Computed values

Formula; Space group; System; Functional; DOS within ~0.4 eV of E_F [states/eV per atom]
HfWO4; P4/mmm; neutral Cu interstitial, 24-atom cell; LDA; 0.533
La5Sb3; P63/mcm; neutral La interstitial, 32-atom cell; BLYP; 1.048